A sodium-for-potassium substitution in rocksalt potassium hydride (site fraction 1/16) was studied in r2SCAN+D3(BJ) (remark: doubtful: it includes the strain energy of another functional's geometry), where its substitution energy E_sub equals 0.27 eV.
Within rev-vdW-DF2, neutral antisite titanium on the iridium sublattice in TiIrSi (P31m) (27-site supercell, all Δμ = 0 relative to the elemental phases) (remark: doubtful: it includes the strain energy of another functional's geometry) is found to have a formation energy of 0.81 eV.
V substituting for Sn in Cd2SnSe4 (I-4) (1 in 5) was studied in PBEsol+SOC, where its total spin moment ms of the cell equals 0.999 μ_B, its largest atomic spin magnetic moment equals 0.969 μ_B and its highest atom-resolved orbital moment mL in absolute value equals 0.012 μ_B.
Within r2SCAN, a neutral hydrogen interstitial defect in Ca4Al3Si (Pmm2) (calculated in a cell of 32 atoms) is found to have a D(E) averaged from about 0.4 eV below to about 0.4 eV above EF of 0.501 states/eV per atom.
Within r2SCAN, a neutral niobium vacancy in NbIrCo4 (F-43m) (24-site supercell, all Δμ = 0 relative to the elemental phases) is found to have a formation energy of 3.84 eV.
Si substituting for Ge in Ni9Ge2As (P4/mmm) (1 in 8) was studied in HSE06 (remark: doubtful: the average over energy may be far from the value at the Fermi level itself, and can even change the other way), where its D(E) averaged from about 0.4 eV below to about 0.4 eV above EF equals 0.323 states/eV per atom.
A neutral indium vacancy in IrInO4 (I4_1md) (24-site supercell, all Δμ = 0 relative to the elemental phases) was studied in TM (remark: doubtful: it includes the strain energy of another functional's geometry), where its formation energy equals 6.07 eV.
Within r2SCAN+D3(BJ), an aluminum-for-zinc substitution in Sr2RuZnO6 (C2/m) (site fraction 1/4) is found to have a D(E) averaged from about 0.4 eV below to about 0.4 eV above EF of 0.291 states/eV per atom, a spin polarisation in the vicinity of the Fermi level of 95.35 %, a total spin moment ms of the cell of 9 μ_B and a largest atomic spin magnetic moment of 1.347 μ_B.